Compound & Space group & Theory & Electron effective mass [electron masses] \\
\hline
La2S3 & P21/m & r2SCAN+rVV10 & 0.87 \\
GaAl$_{2}$(PO$_{4}$)$_{3}$ & No. 5 & DFT-r2SCAN & 0.62 \\